Calculated properties

At the MGGAC level, a neutral missing ruthenium atom (next to 8 Si) in ordered RuGe0.125Si0.875 [P4/mmm, #123] (supercell size: 32 atoms) shows an electronic DOS in a window of about ±0.4 eV centered on the Fermi energy of 0.239 states/eV per atom.
According to r²SCAN, YSi3 [I4/mmm, #139] has an electronic DOS in a window of about ±0.4 eV centered on the Fermi energy of 0.352 states/eV per atom.
According to r²SCAN, In substituting for Ga (site 5 of 7) in Ga7P3As3Sb [R3m] (1 in 21) has an energy of substitution of 0.17 eV.
At the rVV10 level, niobium-site strontium in 1T-NbSe2 (1 of 9 replaced) shows an energy of substitution of 0.19 eV.
According to optB88-vdW, Y substituting for Sb in tetradymite-type Sb2SeTe2 [R-3m] (1 in 14) (remark: doubtful: it includes the strain energy of another functional's geometry) has an energy of substitution of -3.72 eV.
According to PBEsol, a (10-10)-oriented ordered Ta0.5Nb0.5N surface [P-62m, #189] (thickness t = 14.6 Å) has a surface energy γ of 3.33 J m⁻².
At the AM05 level, LaCo3Ga2 [P6/mmm, #191] shows an electronic DOS in a window of about ±0.4 eV centered on the Fermi energy of 1.104 states/eV per atom, a degree of spin polarisation around EF of -37.76 % and a highest spin magnetic moment among all atomic sites of 0.923 μB.
According to HSE06+D3(BJ), a neutral missing tellurium atom (site 2 of 2) in ordered Cd0.5Hg0.5Te [P21/c, #14] (supercell size: 32 atoms) has a calculated largest spacing between adjacent energy levels near the Fermi level of 1.266 eV and a calculated HOMO-LUMO gap of 1.266 eV.
At the HSE06 level, tin-site bismuth in TlSnCl3 [P-1, #2] (1 of 6 replaced) (remark: doubtful) shows a calculated largest spacing between adjacent energy levels near the Fermi level of 1.431 eV.
At the EAM (force field) level, Ag10CuAu3 [Pm, #6] shows a bulk modulus K of 114 GPa.
At the LDA level, a neutral missing silicon atom in YPd2Si [P63/mmc, #194] (supercell size: 32 atoms) shows an electronic DOS in a window of about ±0.4 eV centered on the Fermi energy of 0.539 states/eV per atom.
According to r²SCAN+D3(BJ)-ATM, V7Ge [Pm-3] has an electronic DOS in a window of about ±0.4 eV centered on the Fermi energy of 0.959 states/eV per atom.
At the BLYP+SOC level, a (100)-oriented CrFe2Rh surface [I4/mmm, #139] (thickness t = 3.6 Å) shows a work function Φ of 4.27 eV.
According to BEEF-vdW, Hf5NbIn2 [C2/m, #12] has an electronic DOS in a window of about ±0.4 eV centered on the Fermi energy of 0.930 states/eV per atom.
According to r²SCAN+rVV10, Co2ZrSi2 [I4/mmm, #139] has an electronic DOS in a window of about ±0.4 eV centered on the Fermi energy of 0.482 states/eV per atom.
According to HSE06, the (100) surface of RuNiCuAl2 [I4mm] (5.9 Å film) has a calculated energy gap of 0.00 eV.
At the PBEsol level, a neutral O interstitial in NaSrGaF6 [P312] (27-atom cell, from the pure elements) shows an energy of formation of 2.31 eV.
At the HSE12s+SOC level, a (001) thin film of ThC (thickness ≈ 8 Å, Nb substituted for the outermost Th) shows an electronic DOS in a window of about ±0.2 eV centered on the Fermi energy of 0.409 states/eV per atom.
According to HISS, a (11-20)-oriented Ba6Pd2Zn surface [P-31m, #162] (thickness t = 3.9 Å) has an electronic DOS in a window of about ±0.2 eV centered on the Fermi energy of 0.863 states/eV per atom.
According to HSE06, mercury-site aluminum in MgCdHgTe3 [Cm, #8] (1 of 6 replaced) (remark: doubtful: it includes the strain energy of another functional's geometry) has an energy of substitution of 0.46 eV.
At the PBEsol level, a neutral rhodium-on-iridium antisite (next to 8 Co and 4 Ni) in Ir2RhCo4Ni [P4/mmm, #123] (supercell size: 32 atoms) shows an average outward displacement of the defect's nearest neighbors of 0.005 Å and a maximum host-atom displacement of 0.013 Å.
According to r²SCAN, PbSn2TeSe2 [I4/mmm] (remark: doubtful: so small a gap may close between the k-points) has a calculated energy gap of 0.06 eV.
At the rev-vdW-DF2 level, sulfur-site arsenic (site 3 of 3) in Hg6S5Te [C2, #5] (1 of 15 replaced) shows an energy of substitution of 1.26 eV.
At the LDA level, Y8InSn5 [I-4, #82] shows an electronic DOS in a window of about ±0.4 eV centered on the Fermi energy of 0.618 states/eV per atom.